According to RPBE//rev-vdW-DF2, the reaction [CH3][N]1[Si]2[N]([CH3])[C]12[CH3]* → cyclo[C(CH3)(NCH3)N(CH3)Si]* on Ni/Si-terminated NiSi(010) (axes b < a < c) (remark: not checked against measurements; a bond is so stretched that an adsorbate may be little more than its pieces) has a reaction energy (each species adsorbed separately) of 0.86 eV.
At the ωB97M-V//r2SCAN+rVV10 level, the reaction BH2* + H* → BH* + H2(g) (elimination from an adsorbed fragment; the group's H leaves with the other site's H) at neighbouring atoms of two dimers in one row (Si-BH2 and Si-H) on otherwise H-covered Si(001)-2×1 (2.36 nm² cell) (remark: not checked against measurements) shows a reaction energy (to the separated products) of 1.32 eV.
According to r2SCAN+rVV10, vacancy-compensated Eu-doped Pca2₁ HfO2, Eu on 18.8% of cation sites and vacancies on 4.69% of O sites (zero stress, one Hf26Eu6O61 special quasirandom structure (SQS)) (remark: the polar phase is strongly distorted; a more distorted form of the stress-free polar phase is lower) has a mean Bader charge of Eu of 2.21 e, a mean Bader charge of Hf of 2.72 e and a mean Bader charge of O of -1.37 e.
At the one-shot HSE06 on r2SCAN+rVV10 orbitals and geometries level, an unsupported 6-cation-layer ZrO2 (001) slab cleaved from the tetragonal P42/nmc phase (Miller indices refer to a 3.6 × 3.6 × 5.2 Å cell, 1 O per 26 Å² cell on each surface replaced by 2 Cl each) (remark: not checked against measurements; the bare film is only metastable; it may have no barrier to the lower form; only metastable) shows an energy change from the bare film (per O replaced by 2 Cl, taking up HCl and giving off H2O, negative if favorable) of -0.150 eV and a change in ionisation energy from the bare film (from the bulk band edge, mean of both faces) of 1.31 eV.
According to PBEsol ΔSCF on r2SCAN+rVV10 geometries, a C atom (bonded to F, and to 2 Si and 2 Ti of the surface) of intact adsorbed CF on clean C54-TiSi2(001) (surface concentration Γ = 0.64 nm⁻²) (remark: not checked against measurements; the thin slab distorts; the surface is metastable, as it has a lower form; at best metastable, as a reacted form is lower) has a core-level C 1s binding-energy shift (relative to C bonded to 4 H in gaseous CH4, after adding the adsorbate-free surface's work function) of -2.04 eV.
According to ωB97X-D3(BJ), gaseous Cu(vtms)(OOH) (vtms: vinyltrimethylsilane, SiC5H12) has a dipole moment of 4.18 D.
At the HSE06 level, a Hf_Al-v_Al pair in theta-alumina (charge -1, spin 1/2, on the Al site with 4 O at a mean 1.77 Å and the Al site with 6 O at a mean 1.93 Å, about Cs symmetry, nucleus: Hf with 6 O at 1.98 to 2.17 Å, part of the defect, 6.58 Å from the atom with the most spin) (remark: the isotropic part lacks core polarization) shows a principal ¹⁷⁷Hf hyperfine value (smallest in size) of 0.00 MHz, a principal ¹⁷⁷Hf hyperfine value (middle in size) of -0.03 MHz and a principal ¹⁷⁷Hf hyperfine value (largest in size) of -0.03 MHz.
At the RPBE//rev-vdW-DF2 level, AlCl3 adsorbed on Al/Co-terminated CoAl(110) precovered with 3.3 CH2CHCH2 per nm² (0.91 nm² cell) (remark: the same calculation in rev-vdW-DF2 missed its lab check on clean surfaces) shows an adsorption energy (negative if bound) of -0.64 eV.